Calculated properties

| Formula | Space group | Case | Method | Remark | Result |
|---|---|---|---|---|---|
| C10H10Br4N2Zn | P21/c, No. 14 | using the C10H10Cl4N2Zn cell parameters | rVV10 | - | electron effective mass 3.06 electron masses |
| Cd2Ge2Sb3P | C2 | - | DFT-PBEsol | - | volume 28 Å³ per atom |
| elemental sulfur (S) | Cmcm, No. 63 | P = 6 GPa | DFT-r2SCAN | doubtful | hole mass (harmonic mean over directions) 0.402 m_e |
| Hg3SeTe2 | Cc | - | Stillinger-Weber (force field) | - | volume 32 Å³ per atom |
| ScC2 | C2/m, No. 12 | - | RPA@r2SCAN | doubtful: it includes the strain energy of another functional's geometry | formation energy -0.3 eV per atom |
| Au2CdGeSe4 | Amm2, No. 38 | - | MACE-MPA-0 (machine-learned potential) | without LO-TO splitting | highest zone-center phonon 198 cm⁻¹ |
| Ba2BiTaO6 | C2/m, No. 12 | uniaxially strained by +0.75% along [001] | DFT-r2SCAN | - | volume 16 Å³ per atom |
| SnHg4SeTe4 | Imm2, No. 44 | - | DFT-PBEsol | - | volume 35 Å³ per atom |
| SbS2 | C2/m | - | TASK | - | calculated band gap 1.8 eV |
| AlIn2N2P | P3m1, No. 156 | +3.38% shear, axes [11-20] and [1-100] | DFT-PBEsol | - | density of states within about 0.2 eV of the Fermi level 0.124 states/eV per atom; energy relative to the unstrained cell 2.523 meV/atom; shear stress 1.391 GPa |
| ReCo2Ge | Fm-3m | - | r2SCAN-L | - | magnetic moment 1.2 μB per atom |
| beta-copper aluminum dioxide | - | - | LAK | - | electron effective mass 0.48 electron masses |
| Ba4NiSbO8 | Cmmm | - | DFT-r2SCAN | - | hole mass (harmonic mean over directions) 0.883 m_e; largest spin moment on one atom 1.011 μB |
| VSn3S2Se6 | P2/m, No. 10 | - | rev-vdW-DF2 | - | density 5.464 g/cm³; mean distance to the nearest neighbour 2.584 Å; lattice constant a 5.859 Å; lattice constant b 3.701 Å; lattice constant c 13.24 Å; β of the conventional cell 90.17 ° |
| Mn3Ge | Pm-3m | +3% shear strain between [001] and [110] | mBEEF | doubtful | energy relative to the unstrained cell 2.499 meV/atom; shear stress 2.550 GPa |
| MgZn6S6Se | R3m, No. 160 | - | DFT-HSE06 | - | calculated smallest direct gap 2.752 eV |